Calculated properties

When monoclinic MoO2(10-1)/orthorhombic Y3Ge4(001) is calculated with r2SCAN+rVV10, the work of separation is 2.21 J/m², the shortest distance across is 1.98 Å and the contact potential is 1.82 eV.
When orthorhombic Sr2Ta2O7(010)/orthorhombic Ca2SiO4(100) is calculated with r2SCAN+rVV10, the work of separation is 1.12 J/m², the shortest distance across is 2.35 Å and the interface dipole is 1.02 eV.
We ran r2SCAN+rVV10 on cubic Co(100)/trigonal Hf2N2S(01-11) (remark: this method failed a lab check: work of separation) and found that its work of separation is 2.12 J/m².
We ran r2SCAN+rVV10 on the In(101)/Ta2O5(110) (B-type pentoxide structure) interface (remark: this method failed a lab check: a work of adhesion's change between two substrates) and found that its work of separation is 0.70 J/m², its work of adhesion (at most twice the metal's surface energy) is 0.70 J/m² and its contact angle is 69 degrees.
We ran r2SCAN+rVV10 on Fd-3m LuIr2(100) on P4/nmm WO3(001) (remark: this method failed a lab check: work of separation) and found that its work of separation is 2.94 J/m².
When cubic BaNbO3(100)/tetragonal Ga2Te5(121) is calculated with r2SCAN+rVV10 (remark: this method failed a lab check: work of separation), the work of separation is 1.20 J/m².
We ran r2SCAN+rVV10 on orthorhombic MgGeN2(010)/hexagonal MoSe2(0001) and found that its work of separation is 0.36 J/m², its shortest distance across is 3.19 Å and its interface dipole is -0.07 eV.
We ran r2SCAN+rVV10 on orthorhombic GeS(100)/tetragonal MgF2(101) and found that its work of separation is 0.28 J/m², its shortest distance across is 2.84 Å and its interface dipole is 0.00 eV.